First-principles data

Q: What does PET-OMAD-S (machine-learned potential) give for BaHfO2F2 [R3m]?
A: The V/N is 14 A^3/atom.

Task: estimate the rev-vdW-DF2 result for ReSnS4 [P2/m, #10] (at 4 GPa) (remark: doubtful: the average over energy may be far from the value at the Fermi level itself, and can even change the other way).
Answer: N(E) within ~0.2 eV of EF 0.586 states/eV per atom